DFT results

At the r2SCAN level, Rb3RuO4 (P-1) shows a calculated minimum vertical gap between the valence and conduction bands of 1.24 eV. At the HSE06 level, PdAgNaBr₆ (No. 146) shows a calculated minimum vertical gap between the valence and conduction bands of 1.60 eV. At the r2SCAN+rVV10 level, Co₃Cs₄I₁₂ (No. 14) shows a D_calc of 5.15 g/cc and an atomisation energy per atom of 2.72 eV per atom. According to r2SCAN, CoCaO₃ (No. 43) has a largest local moment of 0.81 μ_B, a μ0M of 0.00 T and a magnetic energy difference ΔE = E_other − EFM (lowest-energy other order) of -15 meV per magnetic atom.